DFT (LDA) gives hexagonal Y4InGaN2 (P-6m2) an electronic DOS in a window of about ±0.2 eV centered on the Fermi energy of 0.631 states/eV per atom.
DFT-r2SCAN gives monoclinic La4BiAs2Te (P2/m) an electronic DOS in a window of about ±0.2 eV centered on the Fermi energy of 0.328 states/eV per atom, an isotropic shear modulus μ (Hill approximation) of 36.17 GPa, an E_Hill of 90.81 GPa, a Voigt-Reuss-Hill Poisson ratio ν_VRH of 0.255, a longitudinal sound velocity v_l (polycrystalline) of 4.068 km/s and a transverse sound velocity v_t of the polycrystalline aggregate of 2.332 km/s.
AM05 gives tetragonal CuIn5 (P4/mmm) (ε_biax = -4.5% in the (100) plane) an electronic DOS in a window of about ±0.2 eV centered on the Fermi energy of 0.413 states/eV per atom.
HSE12s gives WC-type ruthenium monoboride (at 1.5 gigapascals) an electronic DOS in a window of about ±0.2 eV centered on the Fermi energy of 0.197 states/eV per atom and a ⟨v_F⟩ of 9.274 10⁵ m/s.
TASK gives rhombohedral MoTi2NbN4 (R3m) an electronic DOS in a window of about ±0.2 eV centered on the Fermi energy of 0.440 states/eV per atom.
MS1 predicts that Ti4CdSiC2 (P-6m2) (on the lattice of Ti4InSiC2) has an electronic DOS in a window of about ±0.2 eV centered on the Fermi energy of 0.400 states/eV per atom.
WC predicts that tetragonal Ti6RuCu (I4/mmm) (remark: doubtful: the average over energy may be far from the value at the Fermi level itself, and can even change the other way) has an electronic DOS in a window of about ±0.2 eV centered on the Fermi energy of 1.016 states/eV per atom.
DFT-r2SCAN predicts that hexagonal CdAuP (P63/mmc) has an electronic DOS in a window of about ±0.2 eV centered on the Fermi energy of 0.286 states/eV per atom.
DFT-r2SCAN predicts that trigonal AgCuIn2Bi4 (P3m1) has an electronic DOS in a window of about ±0.2 eV centered on the Fermi energy of 0.498 states/eV per atom.
optB88-vdW predicts that orthorhombic Fe2PtAu3Ir2 (Pmmm) has an electronic DOS in a window of about ±0.2 eV centered on the Fermi energy of 0.967 states/eV per atom, a spin polarization near the Fermi level of -47.99 % and a largest local spin magnetic moment μ_spin of 3.148 μB.
DFT-HSE06 predicts that tetragonal HfFePtSi2 (I-4m2) (using the HfFeNiSi2 cell parameters) has an electronic DOS in a window of about ±0.2 eV centered on the Fermi energy of 0.263 states/eV per atom.
optB86b-vdW predicts that trigonal Mg6Ni2Ag (P-3m1) (using the Mg6Ir2Ag cell parameters) has an electronic DOS in a window of about ±0.2 eV centered on the Fermi energy of 0.455 states/eV per atom.